compound  symmetry  system  theory  remark  result
MgSiPAs  -  (010) thin film, about 8 Å thick ({110} on the underlying tetragonal axes)  LDA  -  EA 4.52 eV
W2Ta3Hf3C8  P2/m, No. 10  -  r²SCAN  -  average distance d_avg from Ta to the 6 nearest atoms 2.255 Å; average distance d_avg from Hf to the 6 nearest atoms 2.266 Å
Be2SeTe  I-42d, No. 122  substitutional iodine on the selenium site (I_Se), 1 in 16  vdW-DF3-opt1  doubtful  substitutional energy 2.32 eV
CdNaRbTe2  Cccm, No. 66  -  r²SCAN  -  Hill shear modulus 6.08 GPa; VRH Young's modulus 16.11 GPa; isotropic Poisson ratio (VRH) 0.326; polycrystalline P-wave velocity 2.324 km/s; polycrystalline transverse sound velocity 1.180 km/s; Debye characteristic temperature from elastic data 119.0 K
rhombohedral Bi2Se3  R-3m  K substituting for Bi, 1 in 14  HSE06+D3(BJ)  doubtful: it includes the strain energy of another functional's geometry  substitutional energy 0.48 eV
Zn2HgCd2S5  Cm, No. 8  -  PBEsol  -  K0 67 GPa
(001)-oriented CuCaP2 surface  Cmcm, No. 63  12.8 Å film  HSE06  doubtful: the cells may differ in a second way, such as a distortion that only some of them made, so their differences needn't come from the stated change  vacuum work function 4.07 eV
GdPd2Ga2Si  Cmmm  -  HSE06  -  K0 128 GPa